First-principles data

crystal	symmetry	system	functional	result
CsMnH3	R-3m	-	r2SCAN meta-GGA	theoretical E_P at the smallest direct gap 0.00 eV
orthorhombic palladium disulfide	-	-	r²SCAN+rVV10	κ_L along a at 300 K (BTE, r2SCAN) 30.22 W m⁻¹ K⁻¹; lattice thermal conductivity along the b axis at 300 K (BTE, r2SCAN) 34.36 W m⁻¹ K⁻¹; r2SCAN BTE lattice thermal conductivity along c at 300 K 2.96 W m⁻¹ K⁻¹; phonon mean free path at 50% cumulative lattice thermal conductivity at 300 K (BTE, r2SCAN) 90.1 nm; isotopically pure average lattice thermal conductivity at 300 K (r2SCAN, BTE) 23.61 W m⁻¹ K⁻¹; 4-phonon to total scattering rate ratio for heat-carrying modes (phonon BTE, r2SCAN, 300 K) 8.7 %
DyAlCO	R-3m	without spin polarization	r2SCAN meta-GGA	enthalpy of formation -1.86 eV/atom
Li4Al3Cr3Sb2O16	Cm	-	HSE06, on the structure from r²SCAN+U, of the electrons alone, at long wavelengths	n_max − n_min 0.058; refractive index n 1.900
GaMoO3 (gallium molybdenum oxide)	C2/c	-	r²SCAN+U	ρ_calc 5.46 g/cm³; signed distance to the hull of all other phases (positive above) 92 meV per atom
MgSn2O3 (magnesium tin oxide)	Cmcm	(100) surface plane	r2SCAN meta-GGA	E_surf 0.09 J m-2
Cd5Te4Se	I-4	-	r²SCAN+rVV10	modulus of rigidity 14 GPa; elastic modulus 37 GPa
Ge2Se3	R-3m	-	r²SCAN+rVV10	atomic volume 22.1 Å^3/atom